| crystal | space group | system | functional | remark | result | observed |
|---|---|---|---|---|---|---|
| Ni-Cu compound NiCu | R-3m | - | r²SCAN | without LO-TO splitting | highest optical phonon frequency at Γ 273 cm-1 | - |
| potassium sodium rhodium fluoride (K2NaRhF6) | Fm-3m | - | GGA-PBEsol | - | Voigt-Reuss-Hill Poisson ratio ν_VRH 0.284; longitudinal sound speed in the polycrystalline material 4.706 km/s; vt (polycrystal) 2.584 km/s; elastic Debye temperature θD 351.5 K | - |
| CaGe2Br6 | R-3m | - | r²SCAN | doubtful: it includes the strain energy of another functional's geometry | formation enthalpy -1.3 eV/atom | - |
| Ba2CdAl2O6 | C2/m | - | GGA-PBEsol | - | average volume per atom 15 Å³ per atom | - |
| SrPbSO6 | P312 | - | HSE | - | computed band gap 3.2 eV | - |
| Mn-Au-Cu compound Mn2Au3Cu | P4/mmm | - | LDA (VWN) | - | net magnetic moment μ 0.0 μ_B/atom | - |
| Zr3TiV2C6 | P3m1 | on the lattice of Ta3TiV2C6 | r²SCAN | - | ⟨dNN⟩ 2.160 Å; average of the 6 shortest interatomic distances from the Zr site 2.242 Å | - |
| In2Ga3P4Sb | R3m | -0.8% biaxial strain in the (0001) plane | HSE | - | computed lowest direct band-gap energy E_dir 0.370 eV; strain-induced change in total energy 1.522 meV per atom; direction-averaged in-plane stress σip (positive for tension) -1.270 GPa | - |
| Pb2CdS3 | Immm | - | PET-MAD-S 1.6 (machine-learned potential) | without LO-TO splitting | highest optical phonon frequency at Γ 232 cm-1 | - |
| TiIrSi2 | Pmn21 | - | r²SCAN | - | average volume per atom 14 Å³ per atom | - |
| scandium indium oxide (ScInO3) | P63/mmc | - | GGA-PBEsol | - | average volume per atom 13 Å³ per atom | - |
| wurtzite CdSe | - | - | r²SCAN | - | softest optical mode frequency at q = 0 (negative if unstable) 33.98 cm-1 | - |
| scandium silver selenide (ScAgSe2) | P-421m | - | r²SCAN | - | c13 52.47 GPa; c33 92.72 GPa; c44 35.28 GPa; Voigt-Reuss-Hill Poisson ratio ν_VRH 0.301; longitudinal sound speed in the polycrystalline material 4.233 km/s; vt (polycrystal) 2.257 km/s | - |
| cadmium zinc sulfide (Cd2ZnS3) | P63mc | - | PET-OMat-S (machine-learned potential) | without LO-TO splitting | highest optical phonon frequency at Γ 312 cm-1 | - |
| Lu2ZrO5 | C2/c | - | GGA-PBEsol | without LO-TO splitting | highest optical phonon frequency at Γ 697 cm-1 | - |
| Y-Co-Ga compound YCo4Ga | F-43m | - | mBEEF | - | formation enthalpy -0.2 eV/atom | - |
| LiNbO2 | P63/mmc | +2% biaxial strain in the (10-10) plane | HSE | without LO-TO splitting | highest optical phonon frequency at Γ 718 cm-1 | - |
| Ba-Pt-Zn compound BaPt2Zn4 | I4/mmm | - | r²SCAN | - | DOS within ~0.2 eV of EF 0.376 states/eV per atom | - |
| KICl2 | C2/c | - | rMS-RPBEl | - | formation enthalpy -1.1 eV/atom | - |
| macedonite (PbTiO3) | - | +1% biaxial strain in the (100) plane | r²SCAN | - | softest optical mode frequency at q = 0 (negative if unstable) 97.75 cm-1; isotropic average of the lattice thermal conductivity tensor at room temperature 5.339 W/(m K); lattice contribution to the thermal conductivity normal to the c axis at room temperature 6.213 W/(m K); c-axis lattice thermal conductivity at room temperature 3.591 W/(m K); directionally averaged lattice thermal conductivity at room temperature without isotope scattering 5.352 W/(m K) | unstrained PbTiO3 (P4mm): thermal conductivity 2 W/(m K) (single crystal) |
| Mg2ZnCdPt2O8 | Imm2 | - | r²SCAN | - | lattice parameter a 6.017 Å; unit-cell edge length b 6.228 Å; lattice parameter c 8.663 Å; density 7.617 g/cm^3; ⟨dNN⟩ 2.011 Å; minimum distance from Mg to its nearest neighbors 2.026 Å | - |
| V-Au compound VAu4 | I4/mmm | +3% biaxial strain in the (001) plane | r²SCAN | - | softest optical mode frequency at q = 0 (negative if unstable) 50.52 cm-1 | - |
| Li2BaHfO4 | I-42m | on the lattice of Li2BaTiO4 | HSE | - | softest optical mode frequency at q = 0 (negative if unstable) 136.3 cm-1 | - |
| magnesium tin oxide (MgSnO3) | P21/m | -1.6% uniaxial strain along [010] | r²SCAN | - | strain-induced change in total energy 2.391 meV per atom; uniaxial stress (+ tensile, − compressive) -3.698 GPa | - |
| La2Co4Ge3As | Amm2 | - | MACE-MPA-0 (machine-learned potential) | - | softest optical mode frequency at q = 0 (negative if unstable) 79.32 cm-1 | - |
| Cr-Ga compound Cr3Ga | Fm-3m | - | HSE | - | DOS within ~0.2 eV of EF 0.335 states/eV per atom; spin polarization P close to the Fermi level -20.17 %; largest single-site spin moment (m_max) 3.694 μ_B | - |
| cobalt boride (CoB) | Pnma | +1.6% biaxial strain in the (001) plane | HLE17 | - | DOS within ~0.2 eV of EF 0.237 states/eV per atom | - |
| K2CdSiS3Te | Cm | on the lattice of Ag2CdSiS3Te | PET-MAD-S 1.6 (machine-learned potential) | without LO-TO splitting | highest optical phonon frequency at Γ 599 cm-1 | - |
| cubic perovskite CaNbO3 | Pm-3m | - | HSE | - | DOS within ~0.2 eV of EF 0.201 states/eV per atom; isotropic shear modulus μ (Hill approximation) 74.98 GPa; Young's modulus (Voigt–Reuss–Hill average) 199.9 GPa; c11 410.9 GPa; c12 93.22 GPa; c44 42.96 GPa | - |
| Mn2AlGe | I4mm | +1% uniaxial strain along [110] | r2SCAN+rVV10 | - | average vF 2.090 10⁵ m/s; strain-induced change in total energy 1.077 meV per atom; uniaxial stress (+ tensile, − compressive) 2.624 GPa | - |
| Pt2NiAl3 | R3m | +1% biaxial strain in the (11-20) plane, other dimensions held | SevenNet-l3i5 (machine-learned potential) | - | softest optical mode frequency at q = 0 (negative if unstable) 13.08 cm-1 | - |
| Cu-Al compound CuAl3 | C2/m | - | BEEF-vdW | - | computed band gap 0.0 eV | - |